BiZnF5 (space group C2/c) by r²SCAN shifted to the HSE06 gap + spin-orbit coupling → 589 nm refractive index for polarization 4° off the c-axis 1.65, n(589 nm) nearly ⊥ bc 1.68, nb(589 nm) 1.68
orthorhombic Mg6ZnSb (space group Amm2, orthorhombic) by DFT (r2SCAN) → plasma energy 4.51 eV, r.m.s. Fermi speed 7.36 ×10⁵ m/s, λ × ρ0 18.8 ×10⁻¹⁶ Ω m², ħω_p,min 3.77 eV, maximum Drude plasma frequency 5.11 eV, ρ0λ along the best axis 15.1 ×10⁻¹⁶ Ω m²
orthorhombic CaCu2In3 (space group Cmcm, orthorhombic) by DFT (r2SCAN) → CIE 1976 lightness 86, CIELAB a* (+ red, − green) -1, b* coordinate in CIELAB colour space 0.00, CIELAB chroma C* 1
V3Ni6Al (space group P21/m) by DFT (r2SCAN) → V 3d PDOS at EF (states/eV/V atom) 1.13, Ni 3d PDOS at EF (states/eV/Ni atom) 0.60, Al 3p PDOS at EF (states/eV/Al atom) 0.17